compound & case & functional & remark & thermochemical threshold energy at 0 K [eV] \\
\hline
the gas-phase dissociative electron attachment e⁻ + WF5(SH) → WF5 + SH⁻ & - & ωB97M-V//ωB97X-D3(BJ) & not checked against measurements & -0.10 \\
dissociative electron attachment to gas-phase PtOCl yielding PtO⁻ + Cl & - & ωB97M-V//ωB97X-D3(BJ) & not checked against measurements; a ground state's spin is unsure; spin-contaminated & 1.23 \\
the gas-phase dissociative ionization e⁻ + GaH2(NH3) → GaH2 + NH3⁺ + 2 e⁻ & - & CCSD(T)//ωB97X-D3(BJ) & not checked against measurements & 10.84 \\
IrF(CO)⁻ + CO channel of dissociative attachment to IrF(CO)2 in the gas phase & - & PBE0-D3(BJ)//ωB97X-D3(BJ) & not checked against measurements & -0.29 \\
gas-phase ion-pair formation e⁻ + GeMe3(NCO) → GeMe2(NCO)⁺ + CH3⁻ + e⁻ & - & B2GP-PLYP-D3(BJ)//ωB97X-D3(BJ) & not checked against measurements & 10.23 \\
the gas-phase dissociative electron attachment e⁻ + As(CF3) → As + CF3⁻ & - & CCSD(T)//ωB97X-D3(BJ) & not checked against measurements & 0.47 \\
gas-phase dissociative ionization e⁻ + Si(NMe2)3(OH) → Si(NMe2)3⁺ + OH + 2 e⁻ & - & PBE0-D3(BJ)//ωB97X-D3(BJ) & not checked against measurements & 10.46 \\
gas-phase ion-pair dissociation e⁻ + FeO(OH)2 → Fe(OH)2⁺ + O⁻ + e⁻ & - & r2SCAN-D4//ωB97X-D3(BJ) & not checked against measurements; the double hybrid and the other functionals disagree & 11.02 \\
gas-phase dissociative electron attachment e⁻ + EtCpH → C7H9 (SMILES C[CH]C1=CC=CC1) + H⁻ & parent molecule: 1-ethylcyclopentadiene & ωB97M-V//ωB97X-D3(BJ) & not checked against measurements & 2.58 \\
gas-phase dissociative ionization e⁻ + Ta(O)H(OiPr)2 → TaH(OiPr)2⁺ + O + 2 e⁻ & - & ωB97M-V//ωB97X-D3(BJ) & not checked against measurements & 14.25 \\
electron-impact dissociative attachment of CClBr2I gas forming CClBr2 and I⁻ & - & r2SCAN-D4//ωB97X-D3(BJ) & not checked against measurements & -1.57 \\
the gas-phase dissociative electron attachment e⁻ + IrOF3 → IrOF2 + F⁻ & - & B2GP-PLYP-D3(BJ)//ωB97X-D3(BJ) & not checked against measurements & -0.37 \\
EI fragmentation pathway AuCl + e⁻ → Au⁺ + Cl + 2e⁻ (gas phase) & - & CCSD(T)//ωB97X-D3(BJ) & not checked against measurements & 12.04 \\
gas-phase ion-pair formation e⁻ + SnF4(NCMe) → SnF4⁻ + MeCN⁺ + e⁻ & NCMe: acetonitrile & B2GP-PLYP-D3(BJ)//ωB97X-D3(BJ) & not checked against measurements & 10.39 \\
gas-phase reaction e + Zn(SiH3)2 → SiH3⁺ + Zn(SiH3) + 2e & - & r2SCAN-D4//ωB97X-D3(BJ) & not checked against measurements & 11.03 \\
dissociative electron attachment to gas-phase BFCl yielding BCl⁻ + F & - & CCSD(T)//ωB97X-D3(BJ) & not checked against measurements & 5.37 \\